compound, case, method, remark, quadrupole coupling C_Q of ¹¹⁵In [MHz]
low-density a-InGaZnO4 (ρ = 5.53 g/cm³), "In atom (bonded to 6 O at 2.09 to 2.29 Å), pristine, quenched model 3", r2SCAN with semicore states, "such values missed their lab check, which had only other elements; a learned potential made the glass", -240